Calculated properties

A (11-20) slab of silver chloride (AgCl) (R3m, No. 160) (10.4 Å thin film) was studied in r²SCAN, where its E_vac − E_CBM equals 4.8 eV. When AgCl (Fm-3m) is measured, the electron affinity is 3 eV.

A (010) slab of scandium indium nitride (ScIn4N5) (Cm, No. 8) (3.5 Å thin film) was studied in HSE, where its E_vac − E_CBM equals 3.2 eV.